DFT results

Compound, Space group, Functional, Result
tetragonal BIr4K2P3, P4mm, PBEsol, volumetric mass density 8.28 g/cm3; density of states at the Fermi level 0.52 per eV per atom
tetragonal Al2PdRh, P4/mmm, r2SCAN, volumetric mass density 7.96 g/cm3; decomposition energy ΔE_d (compound minus competing phases) 39 meV atom⁻¹; cohesive energy per atom 5.19 eV atom⁻¹; density of states at the Fermi level 0.27 per eV per atom